SevenNet-0 (machine-learned potential) run on scandium manganese aluminum silicide (Sc3MnAl3Si2) (P-62m), (10-10)-oriented surface, 17.1 Å thick film (remark: not the ground state) finished: surface energy = 1.4 J/m2
TASK run on lithium copper oxide (Li5CuO4) (C2/m) finished: median energy of the optical transitions = 4.403 eV
DFT-r2SCAN run on SrSnO3 (P21/m), H substituting for O (site 2 of 3), 1 in 18 finished: net spin moment of the cell = 1 μB, largest spin moment on one atom = 0.203 μB
PBEsol+DMFT run on Co-Ni-Al compound Co2NiAl (I-4m2), (100)-oriented surface, 5.4 Å thick film finished: largest lasting moment of a d shell in the paramagnet = 1.361 μB, largest instantaneous moment of a d shell = 1.761 μB, mass enhancement of the quasiparticles = 2.923
DFT-HSE06 run on titanium rhodium nickel boride (Ti2Rh4Ni2B) (I4/mmm), (101)-oriented surface, 4.4 Å thick film (remark: doubtful: it includes the strain energy of another functional's geometry) finished: surface energy = 2.3 J/m2
DFT-r2SCAN run on Sn2Ge3SeTe4 (R3m), (11-20)-oriented surface, 6.4 Å thick film finished: electron affinity = 4.2 eV
HSE06+D3 run on SiTe2 (P21/c) finished: volume = 35 Å³/atom
HISS run on yttrium scandium indium nitride (YScInN3) (Pmmn), (010)-oriented surface, 4.7 Å thick film finished: ionization energy = 4.5 eV